Computed values

RPBE//rev-vdW-DF2 run on reaction 2 Al(CH3CH(CH2)CH3)3(g) + 1/2 [RhCl(CO)2]2(g) → RhAl(s) + Al(CH3CH(CH2)CH3)2Cl(g) + 4 CH3C(CH2)CH3(g) + 2 CO(g) + 2 H2(g) (remark: this method missed its lab check, putting depositions too far uphill) finished: electronic energy of reaction = 0.19 eV, Δ_rG at 200 °C, p_i = 1 bar for every gas = -5.03 eV, Δ_rG at 300 °C, p_i = 1 bar for every gas = -5.97 eV, Δ_rG at 400 °C, p_i = 1 bar for every gas = -6.91 eV
transition-state theory with Eckart tunneling on PBE0-D3(BJ)//ωB97X-D3(BJ) run on the gas-phase protolysis Ir(CH2CHCH2)(CO)3 + HCl → IrCl(CO)3 + CH3CHCH2 (remark: the same calculation in ωB97M-V missed its lab check on rates; part of the path wasn't followed, so the barrier may be higher) finished: log10 rate constant (cm3 molecule-1 s-1, 100 °C, high-P limit) = -17.4, log10 rate constant (cm3 molecule-1 s-1, 200 °C, high-P limit) = -16.5, log10 rate constant (cm3 molecule-1 s-1, 300 °C, high-P limit) = -15.9, log10 rate constant (cm3 molecule-1 s-1, 400 °C, high-P limit) = -15.5
r2SCAN+rVV10 run on amorphous TiSi2O6, one H2 molecule, at one cell's lowest site, centred 3.13 Å from the nearest atom of the undisturbed glass, closest contact H to O 2.84 Å, at rest (remark: a learned potential made the glass) finished: Bader charge q_mol of the molecule = 0.00 e, intramolecular bond distance = 0.747 Å, largest single-atom displacement of the glass network = 0.03 Å, strain energy of the glass network = 0.00 eV
LAK on r2SCAN geometries run on Nb-doped SnO2 (P42/mnm, 2.08% of Sn sites substituted, 5.7×10²⁰ cm⁻³), periodically repeated neutral dopants, lattice constants fixed at the undoped r2SCAN values, no SOC (remark: not checked against measurements; dopant states pin the Fermi level, so the carrier count is an estimate) finished: Fermi level relative to the conduction band minimum = 0.707 eV
r2SCAN molecular dynamics run on bare W(110), one impact of a neutral 25 eV Ar atom, incident along the normal, on a line that passes 0.87 Å from W at the top and 0.84 Å from W 2.1 Å below the top, slab at 0 K, depths below the host's highest atom, negative above it (remark: one trajectory, not a mean) finished: ΔPE at 143.8 fs = 6.86 eV, ΔPE at 311.8 fs = 3.82 eV
PBE0-D3(BJ) run on gas-phase reaction ZnH(OtBu) → Zn(OtBu) + H finished: bond dissociation enthalpy at 298 K = 324.5 kJ/mol, molar reaction entropy Δ_rS_m at 298 K and 1 bar = 113 J/(mol K)
hybrid DFT (HSE06) run on alpha-quartz SiO2 (P3221), As on Si's site next to Ge on Si's site, charge 0, spin 1/2, about C1 symmetry, nucleus: O with 2 Si at 1.60 Å, 4.22 Å from the atom with the most spin (remark: this charge is never the stable one) finished: ¹⁷O A_iso = -6.46 MHz, anisotropic part b of the ¹⁷O hyperfine interaction (A∥ = a_iso + 2b) = -2.01 MHz, eQV_zz/h at the ¹⁷O nucleus = -5.05 MHz, electric field gradient asymmetry parameter = 0.35, spin density integrated over the atom's Voronoi cell = 0.011 electrons, PAW-sphere s spin population of the atom = 0.001 electrons
r2SCAN+rVV10//rev-vdW-DF2 run on WC-type RuC (remark: not checked against measurements; has imaginary modes) finished: ΔG_f(200 °C), harmonic approximation = 0.537 eV atom⁻¹, ΔG_f(300 °C), harmonic approximation = 0.531 eV atom⁻¹, ΔG_f(400 °C), harmonic approximation = 0.523 eV atom⁻¹
r2SCAN+rVV10 run on H/4H-SiC(0001) (one H on every first-layer Si), reaction Si-H* + MoO2Cl2 → Si-MoO2Cl* + HCl, 0.98 nm² surface unit cell (remark: this method missed its lab check on barriers; a lower path may exist; on the hexagonally stacked one of this polytype's two terraces) finished: surface reaction barrier starting from the adsorbed state = 2.64 eV, apparent activation energy relative to the separated reactants = 2.34 eV
DFT (r2SCAN) run on Cu (Fm-3m), Si-C pair (Si on Cu's site and interstitial C), 108-site supercell, 3.29 Å apart, sharing 3 host neighbours, C beside 6 Cu (remark: not checked against measurements) finished: binding energy (positive for attraction) = -0.132 eV
LAK + Boltzmann transport with a constant relaxation time run on L12 ZrIr3 (Pm-3m), r2SCAN structure (remark: the same calculation in r2SCAN missed its lab check on Hall coefficients for a constant mean free path) finished: initial slope dρ_H/dB of the ordinary Hall resistivity at 295 K (negative if electron-like) = 2.47 ×10⁻¹⁰ m³/C
optB88-vdW//rev-vdW-DF2 run on (111)-oriented HfSi surface (Pnma, No. 62), outer planes as cut: Si/Hf/Si/Si at depths of 0.0/0.1/0.8/1.2 Å, axes: 6.9 × 3.8 × 5.2 Å (remark: not checked against measurements) finished: surface formation energy (at mid-range chemical potentials) = 2.22 J m⁻²